DFT results

* amorphous SiO2 surface model (OH coverage = 4.1 nm⁻²), band of the C-H stretch of CH bonded to two C and Hf (5 modes per cell) at the reacting site after the step O-H* + O-Hf(C5H5)(NMe2)2* → (O)2Hf(C5H5)(NMe2)* + HNMe2 (earlier: HfCp(NMe2)3 binds at O-H and loses NMe2 as HNMe2), 1.5 nm² surface cell: r2SCAN+rVV10 (remark: such values missed their lab check in r2SCAN+rVV10; one small patch, and a learned potential made the glass; the product may have lower forms) harmonic vibrational frequency of the band's lowest mode 3198 cm-1, highest harmonic frequency in the band 3229 cm-1